Computed values

Q: What does r2SCAN, at 300 K with vibrations give for Si3C (P-4m2)?
A: The equilibrium volume at room temperature (r2SCAN + phonons) is 14.80 Å³ per atom.

Q: What does the Boltzmann equation for a metal (r2SCAN, scaled by Ziman's formula, with PBEsol's spin-orbit correction) give for Hf2Zr2C3 (C2/m)?
A: The ρ_ph(77 K) from Ziman's formula (r2SCAN, with any SOC correction) is 2.10 μΩ·cm.